Computed values

According to r2SCAN+rVV10, UHg2Tl2I6 (space group C2/m, no. 12) has a valence-band hole effective mass at an angle of 4° to c of 1.1 mₑ, a hole effective mass along b of 3.5 mₑ and a hole mass 4° off the bc-plane normal of 8.7 mₑ.

At the r²SCAN level, NiPt<sub>3</sub>Al<sub>4</sub> (space group R3) shows a bare intraband plasma frequency ħω_p of 2.65 eV, a minimum unscreened plasma energy over polarizations of 2.60 eV, a position of the lowest plasmon resonance of 21.21 eV, a total solar absorptance of an opaque surface of 46 %, a light transmittance τ<sub>v</sub> of a 10 nm layer of 27 % and a width of the hyperbolic frequency range of 0.00 eV.

According to r2SCAN+U, VP<sub>2</sub>O<sub>6</sub> (space group C2/c) has a m* of holes at 3° from the a-axis of 25 mₑ.

According to r²SCAN, CaGe<sub>3</sub>S<sub>4</sub> (space group Cmcm) has a Ge–S nearest-neighbor distance of 2.44 Å and a Ca–S nearest-neighbor distance of 2.83 Å.